Computed values

DFT (LDA) run on AgCdInS3 (space group Cm) (remark: doubtful: it includes the strain energy of another functional's geometry) finished: formation energy = -0.54 eV per atom
DFT-HSE06 run on hexagonal MgMoZrC (space group P6₃mc, no. 186) (remark: doubtful: it includes the strain energy of another functional's geometry) finished: formation energy = -0.25 eV per atom
DFT-PBEsol run on tetragonal Zn₂AuPtLa (space group P4/nmm, no. 129) finished: formation energy = -0.65 eV per atom
SevenNet-l3i5 (machine-learned potential) run on trigonal ordered Sc₂In₀.₅Ga₀.₅S (space group P3̄m1, no. 164), superlattice period 2 + 2 finished: formation energy = -1.20 eV per atom
DFT-PBEsol run on monoclinic Cd₃Mg₃Se₂Te₄ (space group Cm, no. 8) finished: formation energy = -0.70 eV per atom
r2SCAN+rVV10 run on L12 Ni₃Mn finished: formation energy = -0.21 eV per atom
LAK run on Sr4SeSTe2 (space group Pmm2) (remark: doubtful: it includes the strain energy of another functional's geometry) finished: formation energy = -2.11 eV per atom
SCAN run on cubic RhCoCr₄ (space group F4̄3m, no. 216), superlattice period 1 + 1 (remark: doubtful: it includes the strain energy of another functional's geometry) finished: formation energy = 0.34 eV per atom
optB88-vdW run on tetragonal RhPtCa₂Si₂ (space group P4̄m2, no. 115), superlattice period 1 + 1 (remark: doubtful: it includes the strain energy of another functional's geometry) finished: formation energy = -0.83 eV per atom
DFT-r2SCAN run on tetragonal Sn₂AuAgPd₄ (space group P4/mmm, no. 123), superlattice period 1 + 1 finished: formation energy = -0.37 eV per atom
DFT-PBEsol run on monoclinic ordered KAl₀.₅In₀.₅Sb (space group P2₁/m, no. 11), superlattice period 4 + 4 finished: formation energy = -0.31 eV per atom
DFT-PBEsol run on orthorhombic Ru₂Mn₂ScLuGe₄ (space group C222, no. 21) finished: formation energy = -0.51 eV per atom
DFT-PBEsol run on orthorhombic SnGaLa₆Mg₄ (space group Cmmm, no. 65), superlattice period 1 + 1 finished: formation energy = -0.30 eV per atom
RPA@r2SCAN run on NiAs-type SnIr (space group P6₃/mmc, no. 194) finished: formation energy = -0.29 eV per atom
vdW-DF-cx run on orthorhombic ordered Sr₀.₅Ca₀.₅IrO₃ (space group Amm2, no. 38), superlattice period 1 + 1 (remark: doubtful: it includes the strain energy of another functional's geometry) finished: formation energy = -1.95 eV per atom
DFT-PBEsol run on hexagonal ZnPd₂Zr (space group P6₃/mmc, no. 194) finished: formation energy = -0.66 eV per atom
DFT-PBEsol run on monoclinic ordered MgSn₀.₅Ge₀.₅O₃ (space group C2/m, no. 12), superlattice period 1 + 1 finished: formation energy = -2.10 eV per atom
SCAN+rVV10 run on trigonal VTe₂ (space group P3̄m1, no. 164) finished: formation energy = -0.38 eV per atom
DFT-r2SCAN run on monoclinic ordered AgIn₀.₅Ga₀.₅O₂ (space group P2/m, no. 10), superlattice period 1 + 1 finished: formation energy = -1.33 eV per atom
vdW-DF3-opt1 run on Ti6HfAl (space group P-3m1), 2 + 2 superlattice (remark: doubtful: it includes the strain energy of another functional's geometry) finished: formation energy = -0.10 eV per atom
DFT (LDA) run on CsCl-type RuV (remark: doubtful: it includes the strain energy of another functional's geometry) finished: formation energy = -0.19 eV per atom
DFT-r2SCAN run on orthorhombic Ti₃Ge (space group Cmcm, no. 63) finished: formation energy = -0.46 eV per atom
MS-PBEl run on rhombohedral InAgSTe (space group R3m, no. 160) (remark: doubtful: it includes the strain energy of another functional's geometry) finished: formation energy = -0.21 eV per atom
rev-vdW-DF2 run on monoclinic PtNiSrGe (space group P2/m, no. 10), superlattice period 1 + 1 (remark: doubtful: it includes the strain energy of another functional's geometry) finished: formation energy = -0.56 eV per atom